1. perovskite CeScO3: r2SCAN+U and HSE06 ε_inf 4.43, refractive index 2.10, birefringence Δn 0.013, sub-bandgap reflectance 0.127, optical polarizability 8.37 Å³ per formula unit, highest longitudinal-optic (LO) polar mode frequency 671 cm-1
2. Sr3Hf2TiO9 in P-3m1: DFT-r2SCAN (remark: has imaginary modes) ε_inf 4.49, refractive index 2.12, birefringence Δn 0.004, sub-bandgap reflectance 0.129, optical polarizability 25.5 Å³ per formula unit, highest longitudinal-optic (LO) polar mode frequency 866 cm-1
3. monoclinic Fe5O7 in No. 8: PBEsol+U ε_inf 9.96, ionic contribution to the dielectric constant 38.0, refractive index 3.16, birefringence Δn 0.307, sub-bandgap reflectance 0.269, optical polarizability 20.8 Å³ per formula unit
4. monoclinic MgTaF6 in No. 12: DFT-HSE06 ε_inf 2.03, refractive index 1.43, birefringence Δn 0.003, sub-bandgap reflectance 0.031, optical polarizability 7.09 Å³ per formula unit
5. AuInTe2 in I-42m: DFT-HSE06 ε_inf 8.13, refractive index 2.85, birefringence Δn 0.182, sub-bandgap reflectance 0.231, optical polarizability 22.4 Å³ per formula unit; vs experiment: AuInTe2 (amorphous): refractive index 3.8 (film, at 650 nm)
6. hexagonal La3AgSiSe7 in No. 173: DFT-r2SCAN ε_inf 7.49, ionic contribution to the dielectric constant 8.22, refractive index 2.74, birefringence Δn 0.028, sub-bandgap reflectance 0.216, optical polarizability 51.3 Å³ per formula unit
7. InRhF6 in R-3: DFT-r2SCAN ε_inf 2.88, ionic contribution to the dielectric constant 2.47, refractive index 1.70, birefringence Δn 0.048, sub-bandgap reflectance 0.067, optical polarizability 9.61 Å³ per formula unit
8. monoclinic KCa(NH2)3 in No. 14: DFT-HSE06 ε_inf 2.61, refractive index 1.62, birefringence Δn 0.097, sub-bandgap reflectance 0.055, optical polarizability 10.1 Å³ per formula unit
9. tetragonal CaMnGe in No. 129: r2SCAN+U and HSE06 ε_inf 14.4, ionic contribution to the dielectric constant 8.02, refractive index 3.79, birefringence Δn 0.324, sub-bandgap reflectance 0.339, optical polarizability 12.9 Å³ per formula unit
10. MnV3(PO4)4 in Pm: DFT-HSE06 ε_inf 4.02, refractive index 2.00, birefringence Δn 0.175, sub-bandgap reflectance 0.112, optical polarizability 33.2 Å³ per formula unit
11. orthorhombic Y3SbO7 in No. 63: DFT-HSE06 ε_inf 3.74, refractive index 1.93, birefringence Δn 0.007, sub-bandgap reflectance 0.101, optical polarizability 16.6 Å³ per formula unit
12. rhombohedral Sc2TiVO6 in No. 146: r2SCAN+U and HSE06 ε_inf 5.57, ionic contribution to the dielectric constant 13.9, refractive index 2.36, birefringence Δn 0.027, sub-bandgap reflectance 0.164, optical polarizability 15.9 Å³ per formula unit
13. hexagonal SrZnOS in No. 186: DFT-HSE06 ε_inf 4.18, refractive index 2.05, birefringence Δn 0.160, sub-bandgap reflectance 0.118, optical polarizability 9.42 Å³ per formula unit
14. orthorhombic Sr2BiAlS5 in No. 36: DFT-r2SCAN ε_inf 5.86, ionic contribution to the dielectric constant 14.8, refractive index 2.42, birefringence Δn 0.204, sub-bandgap reflectance 0.172, optical polarizability 32.7 Å³ per formula unit
15. orthorhombic NaLi2AsO4 in No. 31: DFT-r2SCAN ε_inf 2.59, ionic contribution to the dielectric constant 3.25, refractive index 1.61, birefringence Δn 0.014, sub-bandgap reflectance 0.054, optical polarizability 7.52 Å³ per formula unit
16. monoclinic K2S2O7 in No. 15: DFT-r2SCAN ε_inf 2.26, ionic contribution to the dielectric constant 3.49, refractive index 1.50, birefringence Δn 0.040, sub-bandgap reflectance 0.041, optical polarizability 11.6 Å³ per formula unit
17. tetragonal AgCuZnSiTe4 in No. 82: r2SCAN and r2SCAN+rVV10 ε_inf 10.7, ionic contribution to the dielectric constant 1.93, refractive index 3.27, birefringence Δn 0.090, sub-bandgap reflectance 0.283, optical polarizability 40.5 Å³ per formula unit
18. defect chalcopyrite HgIn2Te4 in I-4: r2SCAN and r2SCAN+rVV10 ε_inf 9.71, ionic contribution to the dielectric constant 4.16, refractive index 3.12, birefringence Δn 0.030, sub-bandgap reflectance 0.264, optical polarizability 43.7 Å³ per formula unit; vs experiment: HgIn2Te4 (defect stannite, I-42m): electronic permittivity 8.57 (single crystal, in the basal plane, 300 K, infrared reflectivity)
19. tetragonal Ba4Hf3O10 in No. 139: DFT-HSE06 ε_inf 3.99, refractive index 2.00, birefringence Δn 0.006, sub-bandgap reflectance 0.111, optical polarizability 31.3 Å³ per formula unit
20. YBi3V4O16 in C222: DFT-r2SCAN ε_inf 4.99, ionic contribution to the dielectric constant 28.6, refractive index 2.23, birefringence Δn 0.292, sub-bandgap reflectance 0.145, optical polarizability 46.0 Å³ per formula unit
21. trigonal ZrP2O6F2 in No. 164: DFT-HSE06 ε_inf 2.61, refractive index 1.62, birefringence Δn 0.128, sub-bandgap reflectance 0.056, optical polarizability 12.3 Å³ per formula unit
22. orthorhombic Tm2ZnS4 in No. 62: DFT-r2SCAN ε_inf 5.49, ionic contribution to the dielectric constant 7.61, refractive index 2.34, birefringence Δn 0.018, sub-bandgap reflectance 0.161, optical polarizability 23.1 Å³ per formula unit
23. monoclinic BiNb3O9 in No. 11: DFT-r2SCAN (remark: has imaginary modes) ε_inf 6.30, refractive index 2.51, birefringence Δn 0.168, sub-bandgap reflectance 0.185, optical polarizability 25.5 Å³ per formula unit, highest longitudinal-optic (LO) polar mode frequency 921 cm-1
24. orthorhombic Pr4O4Se3 in No. 38: DFT-r2SCAN ε_inf 7.17, ionic contribution to the dielectric constant 13.5, refractive index 2.68, birefringence Δn 1.117, sub-bandgap reflectance 0.208, optical polarizability 36.5 Å³ per formula unit